Computed values

| Formula | Space group | Theory | Remark | m$_e$* [m0] |
|---|---|---|---|---|
| monoclinic Ag$_2$CdP$_2$S$_6$ | No. 15 | HSE03 | - | 0.28 |
| CsKPtTe2 | Imm2 | DFT-LDA | doubtful | 0.45 |